Calculated properties

ordered AlP0.5As0.5 (R3m), neutral arsenic-on-aluminum antisite (next to 1 As and 3 P), 28-atom simulation cell by DFT-PBE -> mean outward relaxation of the nearest neighbours around the defect 0.139 Å, displacement d_max of the most displaced host atom 0.157 Å
ordered Cd0.5Zn0.5Te (P-4m2), neutral tellurium vacancy, 32-atom simulation cell by DFT-PBEsol -> mean outward relaxation of the nearest neighbours around the defect -0.113 Å, displacement d_max of the most displaced host atom 0.853 Å
ordered AlP0.375As0.625 (R3m), neutral aluminum vacancy (site 8 of 8), 48-atom simulation cell by DFT-PBEsol -> mean outward relaxation of the nearest neighbours around the defect -0.259 Å, displacement d_max of the most displaced host atom 0.280 Å
SrAg4PSb (R3m), neutral antimony vacancy, 28-atom simulation cell by DFT-PBEsol (remark: doubtful: the result may have an error that comes from the set-up or the analysis) -> mean outward relaxation of the nearest neighbours around the defect -0.318 Å
Li2CuMoWO8 (P1), neutral copper-on-lithium antisite (site 2 of 2), 26-atom simulation cell by DFT-r2SCAN -> mean outward relaxation of the nearest neighbours around the defect -0.027 Å, displacement d_max of the most displaced host atom 0.083 Å
InGa5N6 (P1), neutral gallium vacancy (site 4 of 5), 24-atom simulation cell by DFT-r2SCAN -> mean outward relaxation of the nearest neighbours around the defect 0.179 Å, displacement d_max of the most displaced host atom 0.212 Å
ordered Mg0.5Zn0.5O (P3m1), neutral magnesium vacancy (site 3 of 3), 36-atom simulation cell by DFT-PBE -> mean outward relaxation of the nearest neighbours around the defect 0.262 Å, displacement d_max of the most displaced host atom 0.264 Å
SnGe3Se3Te (Pm), neutral tin-on-germanium antisite (site 2 of 3), 32-atom simulation cell by rVV10 -> mean outward relaxation of the nearest neighbours around the defect 0.060 Å, displacement d_max of the most displaced host atom 0.123 Å
MnSeO4 (Cmcm), neutral Mn-on-Se antisite, 36-atom cell by DFT-PBEsol (remark: not the ground state) -> mean outward relaxation of the nearest neighbours around the defect 0.034 Å, displacement d_max of the most displaced host atom 0.114 Å
HfGeSi2O8 (Pmm2), neutral oxygen vacancy (site 4 of 8), 24-atom simulation cell by DFT-PBEsol -> mean outward relaxation of the nearest neighbours around the defect 0.064 Å, displacement d_max of the most displaced host atom 0.454 Å
ordered GaP0.5As0.5 (P3m1), neutral phosphorus vacancy, 36-atom simulation cell by DFT-PBE -> mean outward relaxation of the nearest neighbours around the defect -0.191 Å, displacement d_max of the most displaced host atom 0.628 Å
NbP (I41md), neutral Nb vacancy, 36-atom cell by DFT-PBEsol -> mean outward relaxation of the nearest neighbours around the defect -0.040 Å, displacement d_max of the most displaced host atom 0.078 Å
ScGe2SbTe5 (P3m1), neutral Ge-on-Te antisite (next to 6 Ge), 36-atom cell by rev-vdW-DF2 -> mean outward relaxation of the nearest neighbours around the defect -0.242 Å, displacement d_max of the most displaced host atom 0.277 Å
ordered Ge0.875Si0.125 (P3m1), neutral germanium vacancy (site 4 of 7), 32-atom simulation cell by DFT-PBE -> mean outward relaxation of the nearest neighbours around the defect -0.184 Å, displacement d_max of the most displaced host atom 0.371 Å
Zr6CN5 (P-3m1), neutral N vacancy (site 2 of 3), 36-atom cell by DFT-r2SCAN -> mean outward relaxation of the nearest neighbours around the defect 0.073 Å, displacement d_max of the most displaced host atom 0.078 Å
ordered Ge0.375Si0.625 (Cm), neutral germanium vacancy (site 1 of 3), 32-atom simulation cell by DFT-PBEsol -> mean outward relaxation of the nearest neighbours around the defect -0.633 Å, displacement d_max of the most displaced host atom 2.288 Å
Ga2AlSb3 (Cm), neutral antimony vacancy (next to 2 Al and 2 Ga), 30-atom simulation cell by DFT-r2SCAN -> mean outward relaxation of the nearest neighbours around the defect -0.345 Å, displacement d_max of the most displaced host atom 0.664 Å
InAlO3 (P63/mmc), neutral aluminum vacancy, 30-atom simulation cell by DFT-PBEsol -> mean outward relaxation of the nearest neighbours around the defect 0.195 Å, displacement d_max of the most displaced host atom 0.248 Å
SrMg2As2 (P-3m1), neutral As vacancy, under -3% of biaxial strain in the (0001) plane (on the ordered crystal's own axes), 30-atom cell by DFT-PBE -> mean outward relaxation of the nearest neighbours around the defect -0.124 Å, displacement d_max of the most displaced host atom 0.203 Å
HfZr2TiSi4 (Pm), neutral zirconium-on-titanium antisite, 32-atom simulation cell by DFT-r2SCAN -> mean outward relaxation of the nearest neighbours around the defect 0.046 Å, displacement d_max of the most displaced host atom 0.057 Å
RbNaH2O2 (Pm), neutral hydrogen vacancy (site 2 of 2), 48-atom simulation cell by DFT-PBE -> mean outward relaxation of the nearest neighbours around the defect 0.941 Å, displacement d_max of the most displaced host atom 1.246 Å
Mg2GeSiO6 (R3), neutral Mg-on-Ge antisite, 40-atom cell by DFT-PBEsol -> mean outward relaxation of the nearest neighbours around the defect 0.119 Å, displacement d_max of the most displaced host atom 0.165 Å
Ba2PtAuAs2 (P-6m2), neutral gold vacancy, 24-atom simulation cell by DFT-PBEsol -> mean outward relaxation of the nearest neighbours around the defect -0.031 Å, displacement d_max of the most displaced host atom 0.051 Å
HfSnS4 (P-3m1), neutral hafnium vacancy, 24-atom simulation cell by PBE+D3(BJ) -> mean outward relaxation of the nearest neighbours around the defect -0.019 Å, displacement d_max of the most displaced host atom 0.065 Å